First-principles data

Sc5SiS5 in C2/m, neutral sulfur-on-silicon antisite defect (S_Si), 44-atom host supercell by DFT-PBEsol => density of states within about 0.4 eV of the Fermi level 0.264 states/eV per atom
L12 Pd3Sn in Pm-3m, (311) surface, 7.2 Å film by DFT-r2SCAN => work function 4.55 eV
sodium nickel oxide in Pmmn, (100)-oriented surface, 8.4 Å thick film by DFT-HSE06 (remark: doubtful) => calculated band gap 1.25 eV
PdPtTe3S, nickel at the platinum position (Ni_Pt) in a sheet, 1 in every 4 substituted by DFT-HSE06 => density of states within about 0.4 eV of the Fermi level 0.321 states/eV per atom
AlCsSe2 in C2/c, (001)-oriented surface, 5.5 Å thick film by WC => electron affinity 2.16 eV
Pd5S in P-1 by DFT-r2SCAN => volume 14.9 Å³ per atom
AlCrSe3 in Cmc21 by rVV10 => mean electron mass 0.76 electron masses
ScCa2O3 in Immm by HSE03 => density of states within about 0.2 eV of the Fermi level 0.243 states/eV per atom